DFT results

According to crystal optics for second-harmonic generation (r2SCAN+rVV10's bands, shifted to HSE06's gap), the mercury beryllium sulfide HgBeS2 (space group I-42d) (wavelength: 2090) has a SHG walk-off angle (best PM direction, 2090 nm fundamental) of 3.3 degrees, a birefringence Δn at 2090 nm of 0.137 and a shortest phase-matching SHG output wavelength of 564 nm.